Simulation summary

Hf2ZrN2 (R-3m) by PBEsol → density of states within about 0.2 eV of the Fermi level 0.377 states/eV per atom
rocksalt LaS by PBEsol → density of states within about 0.2 eV of the Fermi level 0.541 states/eV per atom, mean Fermi velocity 7.308 10⁵ m/s, shear modulus (Hill average) 43.61 GPa, Young's modulus (Hill average) 112.7 GPa, elastic constant C11 221.2 GPa, elastic constant C12 25.22 GPa
Cd5SeTe4 (I4/mmm, #139), -1% uniaxial strain along [110] by PBEsol → density of states within about 0.2 eV of the Fermi level 0.422 states/eV per atom, energy relative to the unstrained cell 0.807 meV/atom, uniaxial stress, positive in tension -0.966 GPa
Ni2NBr (P3m1, #156) by PBEsol → density of states within about 0.2 eV of the Fermi level 0.955 states/eV per atom
W3Ge2Si4 (Cm, #8), +0.75% biaxial strain in the (001) plane by PBEsol → density of states within about 0.2 eV of the Fermi level 0.136 states/eV per atom
rocksalt HfN, -1% biaxial strain in the (001) plane by LDA+SOC → density of states within about 0.2 eV of the Fermi level 0.293 states/eV per atom, mean Fermi velocity 10.92 10⁵ m/s
ZrSnSe4, sheet, -1.6% biaxial strain in its plane by LDA → density of states within about 0.2 eV of the Fermi level 0.198 states/eV per atom, energy relative to the unstrained cell 5.304 meV/atom, mean in-plane stress, positive in tension -1.302 N/m
Si2GeSn (R3m, #160) by PW91 → density of states within about 0.2 eV of the Fermi level 0.047 states/eV per atom
ε-FeSi-type NiSi by rSCAN → density of states within about 0.2 eV of the Fermi level 0.320 states/eV per atom
Ga3AsSb2 (P3m1, #156), +2% biaxial strain in the (0001) plane by LDA → density of states within about 0.2 eV of the Fermi level 0.041 states/eV per atom, energy relative to the unstrained cell 7.919 meV/atom, mean in-plane stress, positive in tension 2.466 GPa
Ga3NPAs (P3m1, #156) by LAK → density of states within about 0.2 eV of the Fermi level 0.070 states/eV per atom
SnPtTe4 (P-3m1, #164) by PBE+D3(BJ) → density of states within about 0.2 eV of the Fermi level 0.467 states/eV per atom
CaAg4PSb (R3m, #160), on the lattice of SrAg4PSb by r2SCAN → density of states within about 0.2 eV of the Fermi level 0.146 states/eV per atom
Ru2Ni (P-3m1, #164) by LDA → density of states within about 0.2 eV of the Fermi level 1.355 states/eV per atom, mean Fermi velocity 3.775 10⁵ m/s
PdNiIn2Sn4 (P-3m1, #164) by PBE → density of states within about 0.2 eV of the Fermi level 0.435 states/eV per atom
Hg5Sn (R32, #155) by r2SCAN+SOC → density of states within about 0.2 eV of the Fermi level 0.340 states/eV per atom